Calculated properties

Y3In3HfSe8 (R-3m) was studied in r²SCAN+rVV10, where its modulus of elasticity in shear equals 25.0 GPa, its Young's modulus (Y) equals 61.2 GPa, its Poisson ratio (ν) equals 0.23, its crystal density equals 5.47 g/cm³, its bulk modulus equals 36.9 GPa and its universal elastic anisotropy index equals 0.53. Within r²SCAN+U, K2Fe2O(BO3)2 (P321) is found to have a distance to the convex hull of 18 meV per atom and a crystal density of 2.82 g/cm³. MgV4O8 (Pm) was studied in r²SCAN+U, where its effective electron mass in the b direction equals 9.7 m_e, its me* (13° from c*) equals 16 m_e and its electron effective mass me* at 13° from a equals 27 m_e. Within r²SCAN shifted to the HSE06 gap, Sr2AgCuF8 (P-1) is found to have a static refractive index n(0) of 1.53, an ion-clamped dielectric constant of 2.36, a refractive index n (λ = 589 nm) of 1.55, a static electronic birefringence of 0.121, a refractive-index anisotropy at 589 nm of 0.137 and an Abbe number Vd of 38.